Calculated properties

InRuO₄ (P2₁/c, monoclinic); r²SCAN+SOC; μ_orb of Ru (spins ∥ b) -0.015 μ_B; μ_orb of Ru (spins ∥ [1 0 −0.79]) -0.012 μ_B
Ti₃Ir₂Sn₃ (P-62m, hexagonal), 193Ir nuclear gamma resonance (NGR) spectrum; r2SCAN; quadrupole splitting (QS) at the Ir site 0.03 mm/s; EFG tensor eigenvalue Vzz for Ir 0.186 ×10²¹ V/m²; EFG asymmetry (Ir) 0.52
tungstic oxide (P2₁/c, monoclinic), Gd_W center, in the growth that favours it most; r²SCAN with HSE06 band edges; formation energy (charge -3, Fermi level at VBM) 10.03 eV
potassium pyruvate (P2₁/c, monoclinic), conduction-band electrons; r²SCAN+SOC; peak τ-scaled power factor σS²/τ at room temperature 5.1 ×10¹⁰ W/(m K² s); peak τ-scaled power factor σS²/τ at 600 K 9.6 ×10¹⁰ W/(m K² s); peak τ-scaled power factor σS²/τ at 900 K 12 ×10¹⁰ W/(m K² s)
BaTm₂O₄ (Pnma, orthorhombic); r2SCAN; polaron-renormalised hole mass 9.4 m₀
alpha-GeTe (R3m); LDA; single-crystal elastic constant C33 60.1 GPa; single-crystal elastic constant C44 44.6 GPa; single-crystal elastic constant C66 46.9 GPa
Ba₃BPS₇ (Pnma, orthorhombic); r²SCAN+rVV10 and r²SCAN; hole Fröhlich parameter αh 4.02; hole polaron binding energy 98 meV
MgScCrS₄ (Imma, orthorhombic); r²SCAN+SOC; Cr orbital moment for magnetization along the a axis -0.016 μ_B; μ_orb of Cr (spins ∥ b) -0.017 μ_B